DFT-r2SCAN predicts that chalcopyrite MgSnP₂ (remark: without LO-TO splitting) has a highest Γ-point phonon frequency of 365 cm-1.
DFT-r2SCAN predicts that Tm₆ReO₁₂ (R-3) (remark: without LO-TO splitting) has a highest Γ-point phonon frequency of 783 cm-1.
r2SCAN+U gives ZnFe(O2)F5 (Imma) (remark: without LO-TO splitting) a highest Γ-point phonon frequency of 1626 cm-1.
DFT-r2SCAN predicts that elpasolite Rb₂NaErF₆ (remark: has imaginary modes; without LO-TO splitting) has a highest Γ-point phonon frequency of 513 cm-1.